β-molybdenum disilicide [P6222]; DFT-PBEsol (remark: doubtful: two programs disagree under PBEsol); imaginary refractive index (589 nm) 2.916
Ru2PO5 [I41/amd]; DFT-PBEsol; imaginary refractive index (589 nm) 1.771; index of refraction n for 193 nm light 2.513; imaginary refractive index (193 nm) 1.291
CuMoF6 [R-3]; DFT-PBEsol (remark: doubtful); imaginary refractive index (589 nm) 0.286; imaginary refractive index (193 nm) 0.695
Ag2HgSnS2Se2 [Amm2]; DFT-HSE06 (remark: doubtful); imaginary refractive index (589 nm) 0.522
In3Al3PSb5 [Pmm2]; MS-PBEl (remark: doubtful); imaginary refractive index (589 nm) 5.223; index of refraction n for 193 nm light 0.482
ordered Sr2AlGeAs0.5P0.5 [Pm]; mTASK (remark: doubtful); imaginary refractive index (589 nm) 0.791
ordered Mg0.25Zn0.75Se0.5Te0.5 [Cmm2]; DFT-PBEsol (remark: doubtful); imaginary refractive index (589 nm) 0.208
In2GaP2As [Immm], at 5 GPa; DFT-PBEsol (remark: doubtful); imaginary refractive index (589 nm) 3.062
Ca2MoO4 [Cmce], at 8 GPa; DFT-r2SCAN; imaginary refractive index (589 nm) 0.121; index of refraction n for 193 nm light 1.955; imaginary refractive index (193 nm) 0.922
CuNiCo2O4 [P2/m]; DFT-r2SCAN (remark: doubtful: two programs disagree under PBEsol); imaginary refractive index (589 nm) 1.890; imaginary refractive index (193 nm) 1.475
Pt5Ru [Cmmm]; DFT-r2SCAN (remark: doubtful: two programs disagree under PBEsol); imaginary refractive index (589 nm) 5.281
Sr2Ca2AsBiO [I4mm], +3% biaxial strain in the (110) plane, other dimensions held; DFT-HSE06 (remark: doubtful); imaginary refractive index (589 nm) 0.190